Calculated properties

Pt16BiSb [C2/m] / DFT (LDA) (remark: doubtful: it includes the strain energy of another functional's geometry) / energy of mixing ΔE_mix (reference states: Pt8Sb and Pt8Bi, both in space group I4/mmm) 0.977 meV/atom